DFT results

YOAt [P4/nmm]; r2SCAN+rVV10; E_f -2.91 eV/atom
Zr-Mn-Au compound ZrMnAu₄ [P4/mmm, No. 123]; r²SCAN; volume-normalised absorption cross-section of a small spherical particle in water over 400–700 nm 15 μm²/μm³; volume-normalised absorption cross-section of a small spherical particle in water over 700–1350 nm 6.3 μm²/μm³
TaV3C [Pnma]; r²SCAN; maximum ρλ over the transport axes 23.3 ×10⁻¹⁶ Ω m²
ammonium cobalt Tutton salt ((NH₄)₂Co(SO₄)₂·6H₂O); HSE; computed bandgap 5.08 eV
Cr-Rh-Zn compound CrRh₅Zn₂ [I4/mmm, No. 139]; r²SCAN; real part ε_1 of the complex permittivity for 633 nm light -13; imaginary part of the dielectric constant at a wavelength of 633 nm 37
Sc-Ti-Co compound ScTiCo [P6̄2m, No. 189]; r²SCAN; C11 155 GPa; C12 119 GPa; C13 87.6 GPa; C33 162 GPa; C44 37.3 GPa
Sc-Ir-Al compound Sc₆Ir₅Al [Immm, No. 71]; r²SCAN; mean Sc Bader volume 9.8 Å³; mean Ir Bader volume 25.5 Å³; mean Al Bader volume 17.1 Å³
BaFe₂P₂O₈ [P3₁21, No. 152]; r2SCAN+U; Ba 5p orbital occupancy per atom 6.0; centre of gravity of the occupied Ba 5p states with respect to the top of the valence band -11.96 eV; Fe 3d orbital occupancy per atom 6.2; centre of gravity of the occupied Fe 3d states with respect to the top of the valence band -3.23 eV; P 3p orbital occupancy per atom 1.0; centre of gravity of the occupied P 3p states with respect to the top of the valence band -6.56 eV
Y₃Rh₉Sn₃P₂ (yttrium rhodium tin phosphide) [P6̄2m, No. 189]; r²SCAN (remark: metallic, and in good metals electrons carry most of the heat); Pugh's ductility index (B/G) 2.35; longitudinal sound velocity 5.30 km/s; transverse speed of sound 2.76 km/s; mean sound speed 3.09 km/s; T_D 359 K; theoretical minimum κ_L 0.92 W m-1 K-1
Sr2Rh3ZnSb4 [P-4m2]; r²SCAN; ε_2 at 3 eV excluding the intraband (Drude) term 6.3; ε_2 at 5 eV excluding the intraband (Drude) term 8.0
NpTlS₂F [P2₁/m, No. 11]; r2SCAN+rVV10; effective density of states in the valence band at 300 K 3.4e+20 cm^-3; splitting between the top valence band and the next same-spin band 0.00 eV; E_VBM − E_VBM(opposite spin) 0.46 eV
Pd₂LaGeSi [I4mm, No. 107]; r²SCAN; C11 190 GPa; C12 68.1 GPa; C13 97.0 GPa; C33 181 GPa; C44 61.5 GPa; C66 39.7 GPa
Zn2Cr3O8 [P63mc]; r2SCAN+U; compression modulus 168 GPa
TmAcWO₆ (thulium actinium tungsten oxide) [P312, No. 149]; HSE (remark: 4f levels left out); computed lowest direct bandgap 4.70 eV; computed E_g (with SOC) 4.57 eV; computed E_g^dir (with SOC) 4.57 eV
Hf2ZrSe [Cmcm]; r²SCAN; mean Hf Bader volume 20.3 Å³; mean Zr Bader volume 18.0 Å³; mean Se Bader volume 22.5 Å³
Ti-Ru-Al compound Ti₅Ru₆Al [Immm, No. 71]; r²SCAN; modulus of rigidity 117 GPa; tensile modulus 301 GPa; Poisson's ratio 0.28; ρ_calc 8.49 g/cc; bulk modulus under hydrostatic loading 230 GPa; A^U 0.26
La-Pd-Ga compound LaPdGa [Pnma, No. 62]; r²SCAN; volume-normalised absorption cross-section of a small spherical particle in water over 400–700 nm 19 μm²/μm³; volume-normalised absorption cross-section of a small spherical particle in water over 700–1350 nm 5.3 μm²/μm³
Fr2RbCmCl6 [Fm-3m]; HSE; computed bandgap 5.70 eV
Fe5Rh6Zn [Immm]; r²SCAN (remark: metallic, and in good metals electrons carry most of the heat); Pugh's ductility index (B/G) 2.15; longitudinal sound velocity 5.87 km/s; transverse speed of sound 3.15 km/s; mean sound speed 3.51 km/s; T_D 440 K; theoretical minimum κ_L 1.2 W m-1 K-1
CdPuO₆H₂ [P1, No. 1]; r2SCAN shifted to the HSE06 gap + SOC; long-wavelength refractive index 2.09; optical dielectric constant 4.35; refractive index n (λ = 589 nm) 2.26; long-wavelength Δn 0.384; double refraction for 589 nm light 0.514; lowest photon energy with direct absorption coefficient α_dir ≥ 1 μm⁻¹ 2.39 eV
AlSr₂GeP [P2₁/m, No. 11]; r2SCAN+rVV10; pressure derivative of the band gap -16.0 meV/GPa; computed band gap volume deformation potential 0.61 eV; computed a_V (lowest direct gap) 1.75 eV; bulk modulus under hydrostatic loading 37.9 GPa
Ba-Zn-Ga compound BaZn₂Ga₂ [P4/nmm, No. 129]; r²SCAN; mean Ba Bader volume 26.1 Å³; mean Zn Bader volume 19.5 Å³; mean Ga Bader volume 22.3 Å³
UReB₃ (uranium rhenium boride) [P6₃/mmc, No. 194]; r²SCAN; R(450 nm) 51 %; R(550 nm) 53 %; R(633 nm) 53 %; R(650 nm) 53 %
ZnMoF₆ (zinc molybdenum fluoride) [C2/m, No. 12]; r2SCAN+U+rVV10; E_hull 52 meV/atom; ρ_calc 4.51 g/cc